Computed values

Compound & System & Functional & Remark & H − H(separated reactants) at 298 K [kJ mol⁻¹] \\
\hline
the reactant complex of the gas-phase insertion Al(CH3)2Cl + SiF2 → Al(SiClF2)(CH3)2 & singlet & PW6B95-D3(BJ)//ωB97X-D3(BJ) & not checked against measurements & -82.7 \\
gas-phase B(CH3)3 + AlCl3 ligand-exchange product complex before dissociation into BCl(CH3)2 and Al(CH3)Cl2 & S = 0 & ωB97M-V//ωB97X-D3(BJ) & not checked against measurements & -3.0 \\
ligand-exchange intermediate for MoF5(g) + BH3(g) → MoHF4(g) + BH2F(g) & doublet, with both the old and the new bonds & PW6B95-D3(BJ)//ωB97X-D3(BJ) (ωB97X-V for some structures) & not checked against measurements & -82.0 \\
the product complex of the gas-phase protolysis RhCp(CO)2 + N2H4 → Rh(NH2NH)(CO)2 + CpH & singlet & ωB97M-V//ωB97X-D3(BJ) & not checked against measurements & 67.5 \\
product complex of the gas-phase protolysis Rh(Me-amd)(CO)2 + CH3OH → Rh(CH3O)(CO)2 + HMe-amd & singlet; HMe-amd: N,N'-dimethylacetamidine, Me-amd: N,N'-dimethylacetamidinate & ωB97M-V//ωB97X-D3(BJ) & not checked against measurements & -42.4 \\
product complex of the gas-phase reaction SiCl(CH3)3 + Si(OH)3(Si(OH)3) → Si(CH3)3(Si(OH)3) + SiCl(OH)3 & singlet; second reactant: a molecular model of an oxygen vacancy, which is an Si-Si bond; surface modeled: silica & ωB97M-V//ωB97X-D3(BJ) & not checked against measurements & -38.8 \\
product complex of the gas-phase ligand exchange Ir(acac)(CO)2 + AlCl3 → IrCl(CO)2 + Al(acac)Cl2 & singlet; acac: acetylacetonate & PBE0-D3(BJ)//ωB97X-D3(BJ) & not checked against measurements & -168.1 \\
intermediate species in the vapor-phase oxidative addition W(CO)5 + CH4 → WH(CH3)(CO)5 & singlet, containing both reactant and product bonds, off the reaction pathway & r2SCAN-D4//ωB97X-D3(BJ) & not checked against measurements & -39.1 \\
gas-phase InF3 + Si2H6 ligand-exchange product complex before dissociation into InHF2 and SiH3SiH2F & S = 0 & PW6B95-D3(BJ)//ωB97X-D3(BJ) & not checked against measurements & -159.6 \\
pre-reaction complex of the gas-phase oxidative addition Ru(CH2CHCHCH2)(CO)2 + SiH2Cl2 → RuH(CH2CHCHCH2)(SiHCl2)(CO)2 & S = 0 & PW6B95-D3(BJ)//ωB97X-D3(BJ) & not checked against measurements & -50.0 \\
reactant complex (RC) for MoOCl4 + SiH(OSiH3)3 → MoO(Si(OSiH3)3)Cl3 + HCl in the gas phase & singlet; second reactant: a molecular model of a hydride; surface modeled: silica & PW6B95-D3(BJ)//ωB97X-D3(BJ) & not checked against measurements & -51.0 \\
the product complex of the gas-phase ligand exchange MoOF4 + Al(CH3)2Cl → MoOClF3 + Al(CH3)2F & singlet & r2SCAN-D4//ωB97X-D3(BJ) (ωB97X-V for some structures) & not checked against measurements & -115.3 \\
product complex of the gas-phase ligand exchange Ir(acac)(cod) + BH3 → IrH(cod) + BH2OC(CH3)(CHC(CH3)(O)) & singlet; acac: acetylacetonate, cod: 1,5-cyclooctadiene & r2SCAN-D4//ωB97X-D3(BJ) & not checked against measurements & -147.3 \\
pre-reaction complex of the gas-phase protolysis AlF3 + H2O2 → Al(OOH)F2 + HF & S = 0 & r2SCAN-D4//ωB97X-D3(BJ) & not checked against measurements & -122.1 \\
reactant complex of the gas-phase abstraction Ir(EtCp)(chd) + H → Ir(cyclo[C(CHCH3)CHCHCHCH])(chd) + H2 & doublet; chd: 1,3-cyclohexadiene & r2SCAN-D4//ωB97X-D3(BJ) & not checked against measurements & -4.0 \\
ligand-exchange intermediate for HfF4(g) + AlH(CH3)2(g) → HfHF3(g) + Al(CH3)2F(g) & singlet, with both the reactant and the product bonds & PBE0-D3(BJ)//ωB97X-D3(BJ) & not checked against measurements & -119.4 \\